Calculations on BaYbSi4N7 (space group P6_3mc, #186) with r2SCAN and HSE06 yield an ε0 − ε∞ of 7.23.